DFT results

amorphous InGaZnO4 of low density (4.75 g/cm³), O atom (bonded to 1 In and 2 Ga; 3.58 Å from the defect) at an O vacancy (charge +2; the missing O was bonded to 1 In and 2 Zn; nearest metals In at 2.3 Å, Zn at 2.5 Å, Zn at 2.8 Å, Ga at 3.2 Å and Ga at 3.4 Å); DFT-r2SCAN (remark: such values missed their lab check; a learned potential made the glass); nuclear quadrupole coupling constant C_Q of ¹⁷O 4.34 MHz; EFG asymmetry parameter η 0.84